Calculated properties

RhRaF6 in R-3m by DFT-r2SCAN => closest Rh–F contact distance 1.92 Å, closest Ra–F contact distance 2.86 Å
PdRu6Nb5 in Immm by DFT-r2SCAN => closest Nb–Ru contact distance 2.63 Å, closest Nb–Pd contact distance 2.83 Å
Tl2Sc2NpS6 in C2/m by r2SCAN+rVV10 => closest Sc–S contact distance 2.60 Å, closest Np–S contact distance 2.68 Å, closest Tl–S contact distance 3.16 Å
Bi2Co2Zr5 in Cmce by DFT-r2SCAN => closest Zr–Co contact distance 2.65 Å, closest Zr–Bi contact distance 3.08 Å
TiAuS2 in P6_3/mmc by DFT-r2SCAN => closest Au–S contact distance 2.31 Å, closest Ti–S contact distance 2.45 Å
Ni20Mn3P6 in Fm-3m by DFT-r2SCAN => closest Ni–P contact distance 2.15 Å, closest Mn–Ni contact distance 2.52 Å
Eu2O2S in P-3m1 by DFT-r2SCAN => closest Eu–O contact distance 2.32 Å, closest Eu–S contact distance 2.94 Å
Co2La5Ge in I4/mcm by DFT-r2SCAN => closest La–Co contact distance 2.95 Å, closest La–Ge contact distance 3.33 Å
Au3Pd4Mg2 in C2/m by DFT-r2SCAN => closest Mg–Pd contact distance 2.77 Å, Au–Au nearest-neighbor distance 2.80 Å, closest Pd–Au contact distance 2.80 Å
Mn6ScGe6 in P6/mmm by DFT-r2SCAN => closest Mn–Ge contact distance 2.50 Å, Ge–Ge nearest-neighbor distance 2.61 Å, closest Sc–Ge contact distance 2.74 Å
Pt2AuTe3 in P-3m1 by DFT-r2SCAN => closest Pt–Te contact distance 2.61 Å, closest Pt–Au contact distance 2.85 Å
Hg3Ag4KF12 in Im-3 by DFT-r2SCAN => closest Hg–F contact distance 2.21 Å, closest Ag–F contact distance 2.33 Å, closest K–F contact distance 3.11 Å